Computed values

F4HgPb [Fddd, No. 70] by optB86b-vdW → magnetic moment per atom 0.00 μB per atom
LaLuSe3 [Pnma, No. 62] by r²SCAN+rVV10 → magnetic moment per atom 0.00 μB per atom
ZrTi2N3I3 [P21/m] by r²SCAN+rVV10 → density 5.09 g/cm³, cohesive energy (E_coh) 5.31 eV atom⁻¹
Ir6PtB3 [P-6m2] by DFT-PBEsol → atomic volume 12.0 Å³/atom